When the reaction N-H* + Ru(EtCp)2 → N-Ru(EtCp)* + EtCpH (Ru(EtCp)2 = bis(ethylcyclopentadienyl)ruthenium) at a full inhibitor layer of HCOOH (bound by HCOOH + NH2* → CHO2* + NH3; 4.3 per nm²), less one molecule per cell, on amorphous Si3N4 film surface with NH2 and NH site densities of 4.3 and 4.3 nm⁻², respectively (supercell area 1.16 nm², p_gas = 10 Pa) is calculated with transition-state theory on rev-vdW-DF2//r2SCAN+rVV10 (remark: not checked against measurements; an unconfirmed saddle; crowded by its periodic images; its edge-sharing tetrahedra may be unusually reactive; one patch of a glass that a learned potential made; the separated products may be too high; the slab has a lower form; with estimated vibrations), the log10(net TOF / s⁻¹) at 150 °C, without competing reactions is -25.0, the log10(net TOF / s⁻¹) at 250 °C, without competing reactions is -20.5 and the log10(net TOF / s⁻¹) at 350 °C, without competing reactions is -17.4.
We ran transition-state theory on rev-vdW-DF2//r2SCAN+rVV10 on the reaction [C4H10O3P]H* + HfCp2Me2 → [C4H10O3P]Hf(C5H5)2Me* + CH4 (HfCp2Me2 = bis(cyclopentadienyl)dimethylhafnium) at a full inhibitor layer of butylphosphonic acid (bound by BuPO3H2 → PC4H10O3* + ½ H2; 5.4 per nm²) on pristine W(110) (supercell area 1.48 nm², p_gas = 10 Pa) (remark: not checked against measurements; from a constrained structure, not a true saddle; the final products' energy is unknown; with estimated vibrations) and found that its log10(net TOF / s⁻¹) at 150 °C, without competing reactions is -57.2, its log10(net TOF / s⁻¹) at 250 °C, without competing reactions is -47.1 and its log10(net TOF / s⁻¹) at 350 °C, without competing reactions is -40.1.
When the reaction HfCp(OMe)3 → Hf(C5H5)(OMe)2* + OMe* (HfCp(OMe)3 = (cyclopentadienyl)trimethoxohafnium) at a full inhibitor layer of (dimethylamino)trimethylsilane (bound by SiMe3(NMe2) → SiC5H14N* + ½ H2; 1.9 per nm²) on bare Ru(0001) (1.57 nm² cell, gas at 10 Pa) is calculated with transition-state theory on r2SCAN+rVV10 (remark: not checked against measurements; from a constrained structure, not a true saddle; the inhibitors move aside, over an unknown barrier; the product can fall back, so it assumes a further step that takes 1 s; with estimated vibrations), the log10(net TOF / s⁻¹) at 150 °C, without competing reactions is -11.0, the log10(net TOF / s⁻¹) at 250 °C, without competing reactions is -12.6 and the log10(net TOF / s⁻¹) at 350 °C, without competing reactions is -13.7.
When the reaction CHO2* + H* → H2 + CO2* at a full inhibitor layer of HCOOH (bound by HCOOH + OH* → CHO2* + H2O; 4.5 per nm²) on amorphous Al2O3 with 7.2 OH/nm² (lateral cell area: 1.11 nm²) is calculated with transition-state theory on rev-vdW-DF2//r2SCAN+rVV10 (remark: r2SCAN+rVV10 missed its lab check on layers' densities and losses; a product that is written as adsorbed lies loose; one patch of a glass that a learned potential made; other bonds change too; the initial surface has a lower form; the loss may only thin the layer; the slab has a lower form; with estimated vibrations), the log10(net TOF / s⁻¹) at 150 °C, without competing reactions is -8.9, the log10(net TOF / s⁻¹) at 250 °C, without competing reactions is -4.6, the log10(net TOF / s⁻¹) at 350 °C, without competing reactions is -1.7 and the log10(net TOF / s⁻¹) at 450 °C, without competing reactions is 0.4.
When the reaction Mo(MeCp)(CO)2(NO) → O* + C8H7MoNO2* (Mo(MeCp)(CO)2(NO) = dicarbonyl(methylcyclopentadienyl)(nitrosyl)molybdenum) on pristine Cu(111) (supercell area 0.88 nm², p_gas = 10 Pa) is calculated with transition-state theory on r2SCAN+rVV10 (remark: this method missed its lab check on sticking probabilities; with estimated vibrations), the log10(net TOF / s⁻¹) at 150 °C, without competing reactions is 4.0, the log10(net TOF / s⁻¹) at 250 °C, without competing reactions is 3.5, the log10(net TOF / s⁻¹) at 350 °C, without competing reactions is 2.7 and the log10(net TOF / s⁻¹) at 450 °C, without competing reactions is 2.0.
When the reaction O-H* + AlCl3 → O-AlCl2* + HCl at a full inhibitor layer of (dimethylamino)trimethylsilane (bound by SiMe3(NMe2) + H* → SiC3H9* + C2H7N; 2.8 per nm²), less one molecule per cell, on amorphous SiO2 with 4.1 OH/nm² (supercell area 1.45 nm², p_gas = 10 Pa) is calculated with transition-state theory on rev-vdW-DF2//r2SCAN+rVV10 (remark: not checked against measurements; one patch of a glass that a learned potential made; the slab has a lower form; with estimated vibrations), the log10(net TOF / s⁻¹) at 150 °C, without competing reactions is 4.3, the log10(net TOF / s⁻¹) at 250 °C, without competing reactions is 4.3 and the log10(net TOF / s⁻¹) at 350 °C, without competing reactions is 4.1.
We ran transition-state theory on rev-vdW-DF2//r2SCAN+rVV10 on the reaction ZrCl4 → ZrCl3* + Cl* at a full inhibitor layer of butanethiol (bound by BuSH → C4H9S* + ½ H2; 5.6 per nm²), less one molecule per cell, on clean TiN(100) (supercell area 1.78 nm², p_gas = 10 Pa) (remark: not checked against measurements; an unconfirmed saddle; its electronic state is in doubt; other bonds change too; the inhibitors move aside, over an unknown barrier; the reference layer relaxed to a lower form; with estimated vibrations) and found that its log10(net TOF / s⁻¹) at 150 °C, without competing reactions is -14.4, its log10(net TOF / s⁻¹) at 250 °C, without competing reactions is -12.0 and its log10(net TOF / s⁻¹) at 350 °C, without competing reactions is -11.4.
We ran transition-state theory on r2SCAN+rVV10 on the reaction O-H* + HfCpCl3 → O-HfCl3* + CpH (HfCpCl3 = trichloro(cyclopentadienyl)hafnium) at a full inhibitor layer of bis(dimethylamino)dimethylsilane (bound by SiMe2(NMe2)2 + H* → SiC4H12N* + C2H7N; 1.7 per nm²) on amorphous HfO2 with 6.7 OH/nm² (supercell area 1.19 nm², p_gas = 10 Pa) (remark: not checked against measurements; one patch of a glass that a learned potential made; with estimated vibrations) and found that its log10(net TOF / s⁻¹) at 150 °C, without competing reactions is -9.4, its log10(net TOF / s⁻¹) at 250 °C, without competing reactions is -8.0 and its log10(net TOF / s⁻¹) at 350 °C, without competing reactions is -7.0.
We ran transition-state theory on r2SCAN+rVV10 on the reaction O-H* + HfCl4 → O-HfCl3* + HCl at a full inhibitor layer of acetic acid (bound by AcOH + OH* → C2H3O2* + H2O; 5.6 per nm²), less one molecule per cell, on Cu2O(100) with 5.6 bridging OH per nm² (a model of copper's native oxide) (1.43 nm² cell, gas at 10 Pa) (remark: not checked against measurements; an unconfirmed saddle; with estimated vibrations) and found that its log10(net TOF / s⁻¹) at 150 °C, without competing reactions is -3.1, its log10(net TOF / s⁻¹) at 250 °C, without competing reactions is 0.0 and its log10(net TOF / s⁻¹) at 350 °C, without competing reactions is 2.1.
We ran transition-state theory on rev-vdW-DF2//r2SCAN+rVV10 on the reaction ZnEt2 → C4H9Zn* + H* (by C-H scission; ZnEt2 = diethylzinc) at a full inhibitor layer of (dimethylamino)trimethylsilane (bound by SiMe3(NMe2) → SiC5H14N* + ½ H2; 2.0 per nm²) on bare Mo(110) (1.54 nm² cell, gas at 10 Pa) (remark: not checked against measurements; an unconfirmed saddle; other bonds change too; the inhibitors move aside, over an unknown barrier; with estimated vibrations) and found that its log10(net TOF / s⁻¹) at 150 °C, without competing reactions is 4.3, its log10(net TOF / s⁻¹) at 250 °C, without competing reactions is 4.1 and its log10(net TOF / s⁻¹) at 350 °C, without competing reactions is 3.7.
When the reaction Ru(tmm)(CO)3 → Ru(tmm)(CO)2* + CO (Ru(tmm)(CO)3 = tricarbonyl(trimethylenemethane)ruthenium) at a full inhibitor layer of 3-hexyne (bound by hexyne + H* → C6H11*; 3.0 per nm²), less one molecule per cell, on hydroxylated monoclinic ZrO2(-111), with 4.5 bridging OH per nm² (1.33 nm² cell, gas at 10 Pa) is calculated with transition-state theory on optB88-vdW//r2SCAN+rVV10 (remark: not checked against measurements; an unconfirmed saddle; the reference layer relaxed to a lower form; the separated products may be too high; with estimated vibrations), the log10(net TOF / s⁻¹) at 150 °C, without competing reactions is -16.4, the log10(net TOF / s⁻¹) at 250 °C, without competing reactions is -13.4 and the log10(net TOF / s⁻¹) at 350 °C, without competing reactions is -11.3.
We ran transition-state theory on r2SCAN+rVV10 on the reaction O-H* + MoO2(acac)2 → O-MoO(OH)(acac)2* (MoO2(acac)2 = bis(acetylacetonato)dioxomolybdenum) on amorphous Ta2O5 with 4.7 OH/nm² (supercell area 1.27 nm², p_gas = 10 Pa) (remark: this method missed its lab check on sticking probabilities; one patch of a glass that a learned potential made; the product can fall back, so it assumes a further step that takes 1 s; the slab has a lower form; with estimated vibrations) and found that its log10(net TOF / s⁻¹) at 150 °C, without competing reactions is -10.8, its log10(net TOF / s⁻¹) at 250 °C, without competing reactions is -8.9, its log10(net TOF / s⁻¹) at 350 °C, without competing reactions is -10.0 and its log10(net TOF / s⁻¹) at 450 °C, without competing reactions is -11.1.